DFT results

Q: What does ωB97M-V//ωB97X-D3(BJ) give for the gas-phase dissociative electron attachment e⁻ + Si(nBu)F3 → SiF3⁻ + nBu (remark: not checked against measurements)?
A: The Eth (thermochemical, 0 K) is 1.74 eV.

Task: estimate the GGA-PBEsol result for the polar Pca2₁ phase of HfO₂ with 6.25 cat.% Si ((001) film, 0% biaxial strain, Hf₃₀Si₂O₆₄ SQS cell, single domain, axis 1 = long axis, axis 3 ∥ P (fluorite reference)) (remark: not checked against measurements).
Answer: elastic constant C11 296 GPa, elastic constant C22 372 GPa, elastic constant C33 374 GPa, elastic constant C23 132 GPa, elastic constant C13 87 GPa and elastic constant C12 120 GPa

Q: What does rev-vdW-DF2 give for the reaction SiBr3I* → SiBr3* + I* on Si-terminated tetragonal WSi2(112) (remark: this method missed its lab check; an adsorbate has partly split)?
A: The activation energy from the adsorbed reactant is 0.34 eV.

Task: estimate the harmonic transition-state theory on r2SCAN+rVV10//rev-vdW-DF2 result for cyclo[C(CHC)CH(O)CHCHCHCH]* + O* → cyclo[C(CHC)CH(O)CCHCHCH]* + OH* on Ru(101̄5) (remark: the same calculation in rev-vdW-DF2 missed its lab check on barriers).
Answer: log10 of the forward rate constant in site⁻¹ s⁻¹ at 200 °C and unit coverages -7.0, log10 of the forward rate constant in site⁻¹ s⁻¹ at 300 °C and unit coverages -3.5, log10 of the forward rate constant in site⁻¹ s⁻¹ at 400 °C and unit coverages -1.1 and 300 °C reverse rate constant per site at unit coverages, log10(k/s⁻¹) 3.2

Q: What does binary-encounter-Bethe (BEB) theory on Hartree-Fock orbitals with an ωB97M-V threshold give for gaseous InI3 (name: indium triiodide) (remark: not checked against measurements)?
A: The total electron-impact ionization cross section at 70 eV is 18.4 Å², the total electron-impact ionization cross section at 100 eV is 16.9 Å², the total electron-impact ionization cross section at 200 eV is 12.6 Å², the total electron-impact ionization cross section at 500 eV is 7.11 Å² and the total electron-impact ionization cross section at 1000 eV is 4.26 Å².

Q: What does r2SCAN ΔSCF give for an In atom (neighbours O at 2.05, 2.05, 2.08 and 2.08 Å; nearest metal In at 3.38 Å; 2.23 Å from the defect) at an O vacancy (charge +2; the missing O was bonded to 3 In and 1 Ga; nearest metals In at 2.2 Å, Ga at 2.3 Å, In at 2.3 Å, In at 2.8 Å and Ga at 3.1 Å) in amorphous In-Ga oxide (In:Ga = 3:1) (remark: not checked against measurements; a learned potential made the glass; without the cell's charged background, about 0.2 eV higher per unit of positive charge)?
A: The In 3d core-level binding energy shift relative to the In average in the defect-free film is 0.45 eV.

Q: What does optB88-vdW//rev-vdW-DF2 give for CNH₂* → CNH* + H* on Co/Si-terminated CoSi(100) (remark: not checked against measurements)?
A: The surface reaction energy ΔE, each adsorbate in its own cell is -0.17 eV.

Task: estimate the PBE0-D3(BJ)//ωB97X-D3(BJ) result for the EI fragmentation of gaseous Ru(OH) to Ru⁺ (Ru(OH) + e⁻ → Ru⁺ + OH + 2e⁻) (remark: not checked against measurements; an atom's spin-orbit lowering may be too small).
Answer: Eth (thermochemical, 0 K) 10.50 eV

Q: What does r2SCAN+rVV10 give for an isolated slab of 6 cation layers cleaved from bulk α-Al₂O₃ (corundum, R3̄c) along the (112̄0) plane (Miller indices referred to a 4.8 × 4.8 × 13.0 Å cell, under +2% biaxial strain, clean surfaces) (remark: not checked against measurements)?
A: The specific surface energy (mean of both faces, relative to the equally strained crystal) is 2.5 J/m2, the energy relative to the bulk α (corundum, R-3c) phase without strain is 508.9 meV per cation, the energy of the equally strained crystal that it was cut from relative to the bulk α (corundum, R-3c) phase without strain is 28.0 meV per cation and the vacuum-level difference ΔE_vac between the two sides (absolute value) is 0.00 eV.

Task: estimate the DD-PBE0 result for substitutional Cl at the O site in a-InGaZnO with In:Ga:Zn = 1:1:4 (mean over sites, Fermi level at the conduction band minimum, against ½Cl₂ and ½O₂) (remark: a learned potential made the glass; not checked against measurements).
Answer: charged-state formation energy (q = +1) 1.85 eV

Task: estimate the LDA result for an antiparallel bilayer of GaSe-type AlTe on InSe in AbbA BaaB stacking (sites lettered from the bottom, anions in capitals, strained to a common lattice) (remark: not checked against measurements).
Answer: interlayer distance between facing atomic planes 3.154 Å, electrostatic potential difference (vacuum above minus vacuum below) 162.7 mV, ω_shear (rigid layers) 13.0 cm^-1 and interlayer breathing mode frequency in the rigid-layer approximation 25.9 cm^-1

Q: What does HSE06 on r2SCAN geometries give for an O atom (bonded to 4 In; 3.32 Å from the defect) at interstitial H (charge -1; as a hydroxyl; nearest metals Zn at 2.4 Å, In at 2.5 Å, In at 2.6 Å, In at 2.9 Å and In at 3.1 Å) in non-crystalline In–Ga–Zn oxide with [In]:[Ga]:[Zn] = 5:1:3 (remark: such values missed their lab check; a learned potential made the glass; it may ionize in a larger cell; metals trap two of the electrons, and in HSE06 such forms are almost never as stable as charge +1; includes a lasting rearrangement of the glass)?
A: The electric quadrupole coupling constant C_Q of the O-17 nucleus is -2.70 MHz.

Task: estimate the rev-vdW-DF2 with spin-orbit coupling result for the AbC/AcB structure of antiparallel (AP) bilayer PtSe₂ (compressive normal stress of 1 GPa across the layers, letters run bottom to top, capital letters denote anions) (remark: not checked against measurements).
Answer: VBM relative to the vacuum level above (at 0.21 of the way from Γ to K) -5.083 eV, proportion of the valence-band-edge state localised in layer 1 from the bottom 54 %, proportion of the valence-band-edge state localised in layer 2 from the bottom 46 %, CBM energy vs. the upper vacuum level (at 0.50 of Γ→M) -4.718 eV, contribution of layer 1 from the bottom to the conduction band minimum 43 % and contribution of layer 2 from the bottom to the conduction band minimum 57 %

Q: What does scalar-relativistic Hartree-Fock give for the Li–Hg pair (neutral atoms, isolated) (lowest state found, head-on (180° c.m. scattering), c.m. energies) (remark: not checked against measurements)?
A: The minimum internuclear distance at a collision energy of 1 eV is 2.139 Å, the minimum internuclear distance at a collision energy of 3 eV is 1.779 Å, the minimum internuclear distance at a collision energy of 10 eV is 1.384 Å, the minimum internuclear distance at a collision energy of 30 eV is 1.074 Å, the minimum internuclear distance at a collision energy of 100 eV is 0.783 Å and the minimum internuclear distance at a collision energy of 300 eV is 0.554 Å.

Task: estimate the DLPNO-CCSD(T)/CBS//B3LYP-D4 plus ωB97M-V/SMD solvation result for the aqueous cleavage of the Si-C bond of Si(OH)3-C≡CH (a cluster model of a low-k film, as made or after a plasma) by acid hydrolysis with H3O⁺ (3 extra explicit H2O, [etchant] = 1 M, associative pathway) (remark: this method missed its lab check; probably too high, as the hydronium must stay beside the bond).
Answer: ΔG(separated reactants → reactant complex) at 25 °C 33.4 kJ mol⁻¹, free energy of the Si–O bond-forming transition state TS1 relative to the isolated reactants at 25 °C 83.7 kJ mol⁻¹, G(adduct intermediate) − G(separated reactants) at 25 °C 78.7 kJ mol⁻¹, ΔG(TS2) vs. separated reactants (Si–C scission, 3 H transfers, 25 °C) 161.9 kJ mol⁻¹ and Gibbs energy ΔG of the post-reactive complex relative to the reactants at infinite separation (25 °C) -23.2 kJ mol⁻¹

Q: What does GGA-PBEsol give for aluminum replacing tungsten at the 71-degree mixed (1/2)⟨111⟩ dislocation in cubic W (Im3̄m) (Burgers vector b = 1/2⟨111⟩, ξ = ⟨111⟩, glide on (110), linear defect density of 1 per 8.2 Å)?
A: The nearest-neighbor distance of Al in the bulk is 2.75 Å and the Löwdin atomic charge on Al (bulk) is -0.57 e.